First-principles data

[ωB97M-V/SMD//B3LYP-D4] the aqueous cleavage of the Ge-Si bond of Ge(SiH3)(OH)F-SiH3 (a cluster model of SiGe) by HF2⁻, 3 further explicit waters, etchant at 1 mol/L, associative path (remark: this method missed its lab check; ωB97M-V's barriers for Ge and SiGe are far above those from measured etch rates): ΔG‡ at 25 °C (maximum rise in G from the reactants or any prior minimum) = 143.4 kJ/mol, log10 of the Eyring rate constant per bond (s⁻¹) at 25 °C and 1 M etchant = -12.3, decimal logarithm of the second-order Eyring rate coefficient per bond in dm³ mol⁻¹ s⁻¹ at 25 °C and infinite dilution = -12.3
[transition-state theory on rev-vdW-DF2//r2SCAN+rVV10] Si(001)-2×1 slab with Ge as its top layer and no other adsorbates, reaction BCl* → B* + Cl* (decomposition of an adsorbed fragment; the group's Cl moves to a surface Ge atom that is two bonds from its site) bridging the two atoms of one dimer (Ge and Ge), 2.36 nm² cell (remark: r2SCAN+rVV10 missed its lab check on barriers; a state with two lone dangling bonds may have a lower, spin-polarized form; the reference surface isn't in its lowest form): log10 of the barrier-crossing rate constant (k in s⁻¹) at 400 °C = 1.9, log10 of the barrier-crossing rate constant (k in s⁻¹) at 600 °C = 4.2, log10 of the barrier-crossing rate constant (k in s⁻¹) at 800 °C = 5.7, log10 of the barrier-crossing rate constant (k in s⁻¹) at 1000 °C = 6.7
[DFT (r2SCAN)] Ta2AlC (space group P63/mmc), Pt diffusing by the vacancy mechanism, on Al's site, paired with a vacancy of Al (remark: this method missed its lab check; diffusion in real samples may be far faster): activation energy of diffusion with equilibrium vacancies, referenced to bulk Al = 3.73 eV
[PBEsol on HSE06 geometries] diamond-cubic Ge (space group Fd-3m), interstitial Mn, at the measured lattice, charge +1, spin 2, about C3v symmetry, nucleus: Ge with 4 Ge at 2.45 Å, 4.91 Å from the atom with the most spin: site spin magnetisation (Voronoi-cell integration) = 0.003 electrons
[DFT (r2SCAN)] molybdenum monocarbide (space group P-6m2), Sn dissolved, rich limits set by the pure elements or spontaneous vacancies, ignoring other compounds (remark: this method missed its lab check; this route is in doubt): equilibrium activation energy Q for diffusion via Mo vacancies in the Mo-rich limit, measured from its lowest-energy site = 8.58 eV, equilibrium activation energy for diffusion by the C vacancy mechanism, relative to its most stable site (Mo-rich limit) = 6.91 eV, equilibrium activation energy for diffusion by the Mo vacancy mechanism, relative to its most stable site (C-rich limit) = 8.15 eV, equilibrium activation energy Q for diffusion via C vacancies in the C-rich limit, measured from its lowest-energy site = 8.19 eV
[r2SCAN on HSE06 geometries] wurtzite gallium(III) nitride, complex formed by In incorporated on the Ga sublattice and a Ga vacancy, charge -2, spin 1/2, about Cs symmetry, nucleus: In with 4 N at 2.07 to 2.17 Å, part of the defect, 2.07 Å from the atom with the most spin (remark: the isotropic part lacks core polarization): A_iso(¹¹⁵In) = -157 MHz, ¹¹⁵In anisotropic HF coupling A_aniso (A∥ = A_iso + 2A_aniso) = -3.28 MHz
[HSE06 on r2SCAN geometries] amorphous Ga2O3, O atom (bonded to 4 Ga; to 3 Ga without the defect; 2.85 Å from the defect) at interstitial H (charge -1; as a hydroxyl; nearest metals Ga at 2.4 Å, Ga at 2.5 Å, Ga at 2.7 Å, Ga at 2.7 Å and Ga at 2.8 Å) (remark: such values missed their lab check; a learned potential made the glass; metals trap two of the electrons): ¹⁷O quadrupole coupling C_Q (eQV_zz/h) = 4.00 MHz
[r2SCAN on r2SCAN+rVV10 geometries] hydroxylated ZnO(10-10) surface of wurtzite with 3.0 terminal OH, 3.0 bridging OH and 3.0 H2O molecules per nm², C atom (in C6H18N3Sn; bonded to 3 H and N; one of 6 alike) of the adsorbed product of the step O-H* + Sn(NMe2)4 → O-Sn(NMe2)3* + HNMe2, coverage 0.75 per nm² (remark: the product may have lower forms): Bader charge on C in the ground state = 0.39 e, net Bader charge of the core-ionized carbon atom, core-hole charge included = -0.74 e, adsorbate Bader electron gain in the core-hole state (overstates charge transfer) = 0.12, initial-state C 1s CLS range over like atoms (max − min) = 0.47 eV
[rev-vdW-DF2] α-cristobalite SiO2(101) with 4.9 single silanols per nm², band of the O-H stretch of OH bonded to Ge (one mode per cell) at the reacting site after the step Ge-O-H* + HfCl4 → Ge-O-HfCl3* + HCl (earlier: GeCl4 binds at O-H and loses Cl as HCl, then H2O replaces the grafted group's Cl with OH, releasing HCl (three times)), 1.6 nm² cell (remark: the product may have lower forms): ⟨d⟩ of the stretching bonds = 0.978 angstrom
[DFT (r2SCAN)] GaAs (space group F-43m), Au on Ga's site at the Ga core of the Frank partial of vacancy type, Burgers vector 1/3⟨111⟩, line along ⟨110⟩, fault plane (111), lowest core structure found, one defect per 16.0 Å of line: nearest-neighbor distance of Au in bulk, q = -1 = 2.49 angstrom, q_Löwdin(Au), bulk, defect charge -1 = 0.67 e, Hirshfeld magnetic moment of Au in the bulk in charge state -1 = 0.20 Bohr magnetons
[DD-RSH-CAM] ordered AlSb0.75As0.25 (space group P-43m), Bi incorporated on the Al sublattice, an ordered alloy (remark: spin-orbit coupling matters here, and is left out): charge-state transition level (+1/0) referenced to the VBM = 0.63 eV, charge-state transition level (+1/0) under the CBM = 0.84 eV
[r2SCAN+rVV10] (2×1) Si(100) with H on every dimer atom, one each, etch step (*Si)2SiBr2 + Br(g) → (*Si)SiBr3 + *Si• (Br• breaking the Si-Si back bond; once the site has reacted with 1 HBr), 1.18 nm² cell (remark: this method missed its lab check on barriers; a barrierless path may exist; a structure isn't fully relaxed; its electronic state is in doubt; semilocal DFT tends to lower or remove radicals' barriers; the path was followed in a higher electronic state): forward activation energy, relative to the initial state (IS) = 0.04 eV, reverse activation barrier, E_a,rev = 0.30 eV, overall barrier (largest rise from any state to a later one) = 0.04 eV
[hybrid DFT (HSE06)] sinoite (disilicon dinitride oxide), vanadium incorporated on the Si sublattice, in its lowest form at each charge (remark: not checked against measurements): charge-state transition level (+1/0) referenced to the VBM = 1.61 eV, d(E_T − E_V)/dp, +1/0 level = 25 meV/GPa, linear pressure coefficient of E_CBM − ε(+1/0) = 33 meV/GPa
[DD-r2SCAN] α-quartz germania (space group P3121), complex formed by F incorporated on the O sublattice and Y incorporated on the Ge sublattice, in its lowest form at each charge (remark: not checked against measurements): charge-state transition level (+1/0) referenced to the VBM = 2.65 eV, d(E_T − E_V)/dp, +1/0 level = 46 meV/GPa, linear pressure coefficient of E_CBM − ε(+1/0) = 1 meV/GPa
[HSE06 on r2SCAN geometries] amorphous indium gallium oxide with an atomic In:Ga ratio of 1:2, O atom (bonded to 1 In and 2 Ga; 2.68 Å from the defect) at an O vacancy (charge 0; the missing O was bonded to 3 Ga; nearest metals Ga at 1.5 Å, Ga at 1.6 Å, Ga at 2.6 Å, In at 3.1 Å and Ga at 3.4 Å) (remark: such values missed their lab check; a learned potential made the glass): ¹⁷O quadrupole coupling C_Q (eQV_zz/h) = 5.59 MHz
[DFT (r2SCAN)] amorphous InGaZnO4, Ga atom (bonded to 4 O; 3.91 Å from the defect) at an O vacancy with one H 2.2 Å away (charge -1; as H on metal; the missing O was bonded to 1 Ga and 2 Zn; the metals nearest to the vacant site are Zn at 1.6 Å, Ga at 1.7 Å, Zn at 1.7 Å, Zn at 2.7 Å and Zn at 3.3 Å) (remark: not checked against measurements; a learned potential made the glass; it may ionize in a larger cell; metals trap two of the electrons, and in HSE06 such forms are almost never as stable as charge +1; without the cell's charged background, about 0.2 eV higher per unit of positive charge; with the core hole its sign may differ): initial-state Ga 1s core-level binding energy shift relative to the Ga average in the defect-free film = -0.24 eV, initial-state gallium 1s core-electron binding energy minus that of the same atom without the defect = -0.28 eV